r2SCANh run on Ga2 Te3 (space group I41md) finished: calculated direct band gap = 1.851 eV
PBEsol run on cubic HfO2 finished: compression modulus = 272 GPa [measured: HfO2 (PbCl2 type, Pnma): bulk modulus 340 GPa]
HSEsol run on C10H2F4O2S (space group P-1) finished: calculated bandgap = 4.1 eV
HSE06 run on Ga5 Ir1 Nb1 (space group P4/mmm) finished: calculated bandgap = 0.0 eV
PBEsol run on Mo1 N3 Ti2 (space group Immm) finished: enthalpy of formation = -1.4 eV atom⁻¹
r2SCAN run on Ag2 Cu2 In1 Mg1 Sc2 (space group P-4m2) finished: second-order elastic constant C33 = 115.2 GPa, second-order elastic constant C44 = 58.65 GPa, VRH Poisson's ratio = 0.321, speed of sound (longitudinal, polycrystalline) = 4.583 km s⁻¹, aggregate shear-wave velocity VS = 2.354 km s⁻¹, ΘD (elastic) = 301.8 K
HSE06 run on Mn3 Sn2 (space group Pnma), under biaxial strain of -1.5% in the (001) plane finished: calculated bandgap = 0.0 eV
PBEsol run on Cu2 Mg1 Si1 Te4 (space group I-42m) (remark: doubtful) finished: me* = 0.10 m_0